First-principles data

crystal & system & method & result \\
\hline
BPO$_4$ (ATS topology) at T = 380 K and p = 8 bar & pure Cl$_2$ gas & VASP (PBE-D3) & heat of adsorption 38.8 kJ/mol; diffusion barrier height 0.976 RT; log10 of the Henry's law constant in mmol/(g bar) 1.51 \\
CFI-type SiO2 at 455 K and 4 bar & SF6 alone & our DFT code (PBE-D4) & heat of adsorption 40.6 kJ/mol; diffusion barrier height 0.964 RT \\
microporous AlAsO$_4$ (IZA code ATO) at 300 K under a pressure of 2.5 bar & pure CF$_4$ gas & our DFT code (r2SCAN-D4) & heat of adsorption 36.8 kJ/mol \\
AlPO$_4$ (framework type CAN) at T = 350 K and p = 5 bar & pure SF$_6$ gas & VASP (PBE-D3) & heat of adsorption 48.0 kJ/mol; diffusion barrier height 1.13 RT \\
STF-type SiGeO4 at 325 K and 8 bar & Cl2 alone & our DFT code (rVV10) & heat of adsorption 37.6 kJ/mol; diffusion barrier height 2.44 RT; log10 of the Henry's law constant in mmol/(g bar) 2.19 \\